First-principles data

Formula; Symmetry; Functional; Remark; Mixing energy relative to CdSbS2Cl and HgSbS2Cl in the Pnma structure [meV atom⁻¹]
CdHg3Sb4S8Cl4; Pm; PBEsol+D3; doubtful: it includes the strain energy of another functional's geometry; -0.842